DFT results

DD-RSH-CAM gives In2Si2TeS5 (Cm) a calculated VBM–CBM gap of 2.18 eV.

hybrid DFT (HSE06) gives chalcopyrite ZGP a calculated VBM–CBM gap of 1.93 eV. Experimentally, ZnGeP2 (I-42d) has a band gap of 2.2 eV (chalcopyrite, 298 K).

DFT (r2SCAN) gives FrYS2 (francium yttrium sulfide) (P6_3/mmc) a density of 5.219 g/cm³, a ⟨d_NN⟩ of 2.974 angstrom, a cell length a of 4.105 angstrom, a lattice constant c of 16.40 angstrom and a mean Y-site bond distance (CN = 6) of 2.782 angstrom.

OFR2 gives Li2HgSiSe4 (I-4) a CBM effective mass of 0.28 m₀.